With HSE, we obtain for the point defect Cl_C in 4H-carborundum (4H polytype, charge 0, spin 1/2, on the hexagonal site of C, about Cs symmetry, nucleus: C with 4 Si at 1.88 to 1.89 Å, 4.38 Å from the atom with the most spin) a smallest-magnitude principal value of the ¹³C hyperfine tensor of 20.3 MHz, an intermediate-magnitude principal value of the ¹³C hyperfine tensor of 20.4 MHz, a ¹³C hyperfine tensor eigenvalue with the largest absolute value of 25.1 MHz and a core-polarization correction to the ¹³C Fermi-contact hyperfine coupling of -1.18 MHz.
With HSE, we obtain for the point defect V_C in carbon (Fd-3m) (charge -1, spin 3/2, about Td symmetry, nucleus: C with 4 C at 1.50 to 1.55 Å, 1.5 Å from the atom with the most spin, mean of 12 alike) a smallest-magnitude principal value of the ¹³C hyperfine tensor of -4.40 MHz, an intermediate-magnitude principal value of the ¹³C hyperfine tensor of -6.50 MHz, a ¹³C hyperfine tensor eigenvalue with the largest absolute value of -6.80 MHz and a core-polarization correction to the ¹³C Fermi-contact hyperfine coupling of 0.62 MHz.